crystal & space group & method & phonon free energy at 50 K [meV/atom] & phonon free energy at 100 K [meV/atom] & phonon free energy at 200 K [meV/atom] & phonon free energy at 298 K [meV/atom] & phonon free energy at 600 K [meV/atom] & phonon free energy at 1000 K [meV/atom] \\
\hline
ScBe₅ & P6/mmm & r²SCAN & 83 & 83 & 79 & 69 & 8 & -128 \\
CrIrF₆ & R3̄ & r²SCAN+U & 61 & 60 & 50 & 33 & -58 & -233 \\
La₂MnO₆ & C2/c & r²SCAN+U & 62 & 60 & 49 & 29 & -69 & -253 \\
Zn3BeO4 & I-42m & r²SCAN & 72 & 71 & 62 & 47 & -34 & -196 \\
HoCu3Fe4O12 & Im-3 & r²SCAN+U & 67 & 66 & 58 & 42 & -41 & -206 \\
Ca2Fe2O5 & Pnma & r²SCAN+U & 61 & 59 & 50 & 34 & -56 & -230 \\
Sm2Be2GeO7 & P-421m & r²SCAN & 81 & 80 & 73 & 59 & -16 & -168 \\
CaSn₂O₃ & Pnma & r²SCAN+rVV10 & 51 & 48 & 34 & 12 & -96 & -297 \\